Calculated properties

a-TiO2 with a surface OH coverage of 4.1 per nm², reaction MoO2Cl2 → MoO2Cl* + Cl*, 1.46 nm² periodic slab, gas held at 10 Pa by transition-state theory on ωB97M-V//r2SCAN+rVV10 (remark: r2SCAN+rVV10 missed its lab check on sticking probabilities; one patch of a glass that a learned potential made; with estimated vibrations) -> lg(k/s⁻¹) for the reaction starting from the adsorbed state, 250 °C 10.5
a-Al2O3 with a surface OH coverage of 7.2 per nm², reaction Mo(CO)6 → Mo(CO)5* + CO at a full inhibitor layer of acetylacetone (enol) (bound by Hacac + OH* → C5H7O2* + H2O; 3.6 per nm²), less one molecule per cell,, 1.11 nm² periodic slab, gas held at 10 Pa by transition-state theory on optB88-vdW//r2SCAN+rVV10 (remark: not checked against measurements; one patch of a glass that a learned potential made; the slab has a lower form; with estimated vibrations) -> lg(k/s⁻¹) for the reaction starting from the adsorbed state, 250 °C -2.6
amorphous HfO2 with 6.7 OH per nm², reaction O-H* + Ru(tmm)(CO)3 → O-Ru(CO)3(tmm·H)* (Ru(tmm)(CO)3 = tricarbonyl(trimethylenemethane)ruthenium) at a full inhibitor layer of trimethoxy(propyl)silane (bound by Si(nPr)(OMe)3 + H* → SiC5H13O2* + CH4O; 2.5 per nm²), 1.19 nm² cell, gas at 10 Pa by transition-state theory on HSE06-D3(BJ)//r2SCAN+rVV10 (remark: not checked against measurements; from a constrained structure, not a true saddle; one patch of a glass that a learned potential made; with estimated vibrations) -> lg(k/s⁻¹) for the reaction starting from the adsorbed state, 250 °C -27.1
clean W(110) surface, reaction AlMe2(OiPr) → AlMe(OiPr)* + Me* (AlMe2(OiPr) = isopropoxodimethylaluminium), 1.13 nm² periodic slab, gas held at 10 Pa by transition-state theory on optB88-vdW//r2SCAN+rVV10 (remark: r2SCAN+rVV10 missed its lab check on sticking probabilities; an unconfirmed saddle; with estimated vibrations) -> lg(k/s⁻¹) for the reaction starting from the adsorbed state, 250 °C 12.8